Computed values

| crystal | case | functional | remark | result |
|---|---|---|---|---|
| F-atom loss on electron ionization of gaseous AsF5 (products: AsF4⁺ + F + 2 e⁻) | - | r2SCAN-D4//ωB97X-D3(BJ) | not checked against measurements | thermochemical threshold energy at 0 K 13.80 eV |
| an isolated pair of neutral Li and Kr atoms | lowest electronic state found, relative to the separate atoms | scalar-relativistic PBE0 | not checked against measurements | interaction energy (0.8 Å apart) 69.62 eV; interaction energy (0.9 Å apart) 48.46 eV; interaction energy (1 Å apart) 34.18 eV; interaction energy (1.1 Å apart) 24.06 eV; interaction energy (1.2 Å apart) 16.80 eV; interaction energy (1.3 Å apart) 11.64 eV |